Computed values

Calculations on gaseous NI2 with PBE0-D3(BJ) yield a R(N-I), central atom-ligand of 2.020 Å, an IAO charge on the central N of -0.60 e and a q_Bader(N), central atom of -0.71 e.